r²SCAN run on Mo₅W₄ [No. 164] finished: density = 14.23 g/cm³, mean distance to the nearest neighbour = 2.727 Å, lattice constant a = 4.472 Å, lattice constant c = 8.184 Å, mean distance from the Mo site to its 8 nearest neighbours = 2.735 Å
r2SCAN+rVV10 run on CdSnGe₂O₆ [No. 146] finished: density = 5.951 g/cm³, mean distance to the nearest neighbour = 1.933 Å, lattice constant a = 5.013 Å
r²SCAN run on Na₆B₂AsP₃ [No. 146] finished: density = 1.974 g/cm³, mean distance to the nearest neighbour = 2.348 Å, lattice constant a = 8.002 Å, lattice constant c = 14.90 Å, mean distance from the Na site to its 9 nearest neighbours = 3.195 Å
r²SCAN run on PbZn₂SeTe₂ [No. 8] finished: density = 5.955 g/cm³, mean distance to the nearest neighbour = 2.614 Å, lattice constant a = 14.70 Å, lattice constant b = 4.266 Å, lattice constant c = 6.345 Å, β of the conventional cell = 109.6 °
r²SCAN run on Ti8CN [Fm-3m] finished: density = 4.616 g/cm³, mean distance to the nearest neighbour = 2.256 Å, lattice constant a = 8.380 Å, mean distance from N to its 6 nearest neighbours = 2.074 Å, mean distance from C to its 6 nearest neighbours = 2.116 Å
r2SCAN+D3(BJ) run on Ag₄Br₂I₅Cl [No. 8] finished: density = 5.587 g/cm³, mean distance to the nearest neighbour = 2.662 Å, lattice constant a = 14.31 Å, lattice constant b = 7.881 Å, lattice constant c = 7.651 Å, β of the conventional cell = 119.6 °
GGA-PBEsol run on Ca₂In₄SiGe₃ [No. 8] finished: density = 5.388 g/cm³, mean distance to the nearest neighbour = 2.759 Å, lattice constant a = 16.24 Å, lattice constant b = 4.427 Å, lattice constant c = 7.628 Å, β of the conventional cell = 118.0 °
r²SCAN run on Ba₄TeO₃ [No. 221] finished: density = 5.228 g/cm³, mean distance to the nearest neighbour = 3.065 Å, lattice constant a = 6.129 Å, mean distance from O to its 6 nearest neighbours = 3.065 Å, mean distance from Te to its 6 nearest neighbours = 3.065 Å